Computed values

Calculations on the 121Sb Mössbauer spectrum of SrZnSb [C2/m] with r2SCAN+rVV10 yield a δ(Sb) relative to InSb of 1.08 mm/s, an eQV_zz(Sb) of -3.24 mm/s, a Vzz(Sb) of 7.38 ×10²¹ V/m² and an antimony electric field gradient (EFG) asymmetry parameter of 0.41.
Calculations on PuI2 [P63mc] with r2SCAN+rVV10 yield a 6d-projected local density of states at the Fermi level per eV per plutonium atom of 0.076, a 5f-projected local density of states at the Fermi level per eV per plutonium atom of 1.67 and a 5p-projected local density of states at the Fermi level per eV per iodine atom of 0.056.
With r2SCAN, we obtain for V3GaN [Pm-3m] a number of electrons in occupied 3d states per V atom of 3.8, a V 3d-band center vs. EF (occupied states) of -2.04 eV, a number of electrons in occupied 4s states per Ga atom of 1.2, a Ga 4s-band center vs. EF (occupied states) of -7.47 eV, a number of electrons in occupied 4p states per Ga atom of 2.7 and a Ga 4p-band center vs. EF (occupied states) of -3.01 eV.
With r2SCAN, we obtain for Zn2In2Bi [P4/mbm] a resistivity–mean free path product along the worst axis of 12.3 ×10⁻¹⁶ Ω m².
With r2SCAN shifted to the HSE06 gap + spin-orbit coupling, we obtain for Tl2PbGeCl6 [C2/m] a calculated absorption onset relative to the band gap of 0.13 eV, a direct absorption edge (α = 10 μm⁻¹) of 3.10 eV, an α at 589 nm (direct transitions only) of 1.6 per μm and an ideal solar conversion efficiency of a 0.5 micron thick PV cell without phonon-assisted absorption of 19.1 %.
Calculations on LaCoNi2Ga4 [R-3m] with r2SCAN yield a B0 of 108 GPa.
With r2SCAN, we obtain for ScZnGaSn [Pmmm] an elastic constant C44 of 35.6 GPa, an elastic constant C55 of 25.8 GPa and an elastic constant C66 of 33.9 GPa.
With r2SCAN, we obtain for Sr2Rh3Pt [R-3m] a free-carrier plasma energy without interband screening of 4.42 eV, a minimum Drude plasma frequency over polarization directions of 4.33 eV, an energy of the lowest-lying plasmon of 9.18 eV, a plasmonic figure of merit −ε′/ε″ at 633 nm of 0.74, a solar-weighted absorptance of an optically thick sample of 34 % and a daylight transmittance of a 10 nm film of 28 %.
Calculations on LaNi2Zn2 [I4/mmm] with r2SCAN yield a NN Ni–Ni separation of 2.40 Å, a dNN(Ni–Zn) of 2.48 Å and a dNN(La–Ni) of 3.06 Å.
With r2SCAN, we obtain for Sc3Au4Ge2 [P-62m] a volume of 18.6 Å³/atom.
With r2SCAN, we obtain for Mn2CoSi [I4/mmm] an E_form of -0.34 eV atom⁻¹.
Calculations on C8H16N2O6 [P21/c] with r2SCAN+rVV10 yield an electron effective mass me* at 8° to [101] of 21 m_e, a me* along b of 38 m_e and an electron effective mass me* at 4° to [10−1] of 39 m_e.
Calculations on LiCdMoF6 [P-31c] with r2SCAN+U yield a shear modulus G of 26.5 GPa, an E of 70.8 GPa, a Poisson's ratio of 0.34, a density ρ of 4.74 g/cc, an inverse volume compressibility of 71.5 GPa and an elastic anisotropy index Aᵁ of 1.1.
Calculations on LaSnSe [P4/nmm] with r2SCAN+rVV10 yield a resistivity–mean free path product along the worst axis of 118 ×10⁻¹⁶ Ω m².
Calculations on TlC4O2F2 [P-1] with r2SCAN yield a shear modulus G of 7.5 GPa, an E of 20.2 GPa, a Poisson's ratio of 0.34, a density ρ of 4.40 g/cc, an inverse volume compressibility of 14.2 GPa and an elastic anisotropy index Aᵁ of 5.3.
Calculations on barium metatantalate [Pmma] with r2SCAN yield an average Bader volume of Ba of 24.8 Å³, an average Bader volume of Ta of 8.9 Å³ and an average Bader volume of O of 14.1 Å³.